Calculated properties

## tetragonal B2MgS4 (space group I4/m, tetragonal), neutral Mg monovacancy, 56-atom cell, from the pure elements
DFT-r2SCAN results
formation energy: 4.73 eV

## monoclinic Ba3Ga2Si2 (space group C2/m, monoclinic), Al dopant on a Si site, 1 in 10
HISS results
density of states within about 0.4 eV of the Fermi level: 0.311 states/eV per atom

## tetragonal Au2Pd9Pt (space group P4/mmm, tetragonal), Cu dopant on a Pd site (site 2 of 4), 1 in 18
DFT-r2SCAN results
lattice constant a: 3.941 Å
lattice constant c: 11.76 Å
mean distance from the doped site to its 12 nearest neighbours: 2.768 Å
change in volume per atom: -0.792 %

## GeTe3Ti, neutral Ti monovacancy in a sheet, 30-atom cell, from the pure elements
DFT-PBEsol results
formation energy: 2.56 eV

## monoclinic I2O4Pb3Te (space group C2, monoclinic), neutral Pb monovacancy (site 3 of 3), 30-atom cell, from the pure elements
DFT-PBEsol results
formation energy: 3.94 eV

## ZrSn3S7Se (space group Pm)
rVV10 results
lowest optical phonon at the zone centre (negative if imaginary): 42.67 cm⁻¹

## tetragonal As2Ni4P2PdRh3 (space group I4mm, tetragonal)
PBEsol+DMFT results
largest lasting moment of a d shell in the paramagnet: 0.047 μB
largest instantaneous moment of a d shell: 1.211 μB
mass enhancement of the quasiparticles: 1.161

## CoGe4Ir2, film, in (110) orientation,, about 10 Å thick (on the ordered crystal's own axes), with Al for the outermost Ge
DFT-PBEsol results
work function: 4.52 eV

## tetragonal In4La5Sr (space group P4/mmm, tetragonal), (1 1 0)-oriented surface, 11.0 Å film
optPBE-vdW results
remark: doubtful: it includes the strain energy of another functional's geometry
surface energy: 0.75 J/m2

## PtAu3 (space group P-6m2), (11-20) surface, 5.6 Å film
HISS results
calculated band gap: 0.00 eV

## rhombohedral Al3As4Ga2P (space group R3m, rhombohedral), neutral As monovacancy (site 4 of 4), 70-atom cell
r2SCAN+D3(BJ)-ATM results
net spin moment of the cell: 1 μB
largest spin moment on one atom: 0.199 μB

## hexagonal CuGeSc (space group P-62m, hexagonal), In dopant on a Ge site (next to 6 Cu and 3 Sc), 16.7% In
vdW-DF3-opt2 results
density of states within about 0.4 eV of the Fermi level: 0.336 states/eV per atom

## B20 ruthenium monosilicide, Sr dopant on a Ru site, 1 in 16
DFT-r2SCAN results
calculated gap between filled and empty levels: 0.000 eV

## Ir5Mn, film, in (010) orientation,, about 11 Å thick, with Pt for the outermost Ir
BEEF-vdW results
work function: 5.46 eV

## orthorhombic Cd2HgTe3 (space group Pmn21, orthorhombic), (1 0 0)-oriented surface, 4.6 Å film
DFT-r2SCAN results
calculated smallest direct gap: 2.046 eV

## tetragonal Cd2Se5Zn3 (space group I-4m2, tetragonal), (1 0 0)-oriented surface, 4.1 Å film
r2SCAN+D3(BJ)-ATM results
electron affinity: 3.47 eV

## orthorhombic RhTaZn2 (space group Cmm2, orthorhombic)
PBEsol+DMFT results
largest lasting moment of a d shell in the paramagnet: 0.000 μB
largest instantaneous moment of a d shell: 1.165 μB
mass enhancement of the quasiparticles: 1.022

## orthorhombic ZrSiO4 (zirconium silicate) (space group Pmn21, orthorhombic)
mBEEF results
formation energy: -2.99 eV/atom
observed: ZrSiO4 (phase not stated): formation enthalpy -2033.4 kJ/mol (298 K)

## Nb8N (space group P42/mnm), C substituting for N, 1 in 4
DFT-HSE06 results
density of states within about 0.4 eV of the Fermi level: 0.718 states/eV per atom

## tetragonal LaMgSi2 (space group I41/amd, tetragonal), (1 1 0)-oriented surface, 7.6 Å film
DFT-r2SCAN results
surface energy: 1.07 J/m2

## hexagonal AlIn2N3 (space group P63mc, hexagonal), Ge dopant on an Al site, 1 in 8
r2SCAN+SOC results
remark: doubtful
substitution energy: 3.23 eV

## cubic AlRhY4 (space group F-43m, cubic), Ag dopant on a Rh site, 1 in 4
DFT-r2SCAN results
lattice constant a: 13.59 Å
mean distance from the doped site to its 6 nearest neighbours: 2.943 Å
change in volume per atom: 1.569 %

## L12 CrPd3 (space group Pm-3m), neutral Cr-on-Pd antisite, 32-atom cell, Cr-rich
DFT-PBEsol results
formation energy: 0.48 eV

## monoclinic BiCa2Pd2 (space group C2/c, monoclinic), (0 1 0)-oriented surface, 11.3 Å film
BLYP results
density of states within about 0.2 eV of the Fermi level: 0.438 states/eV per atom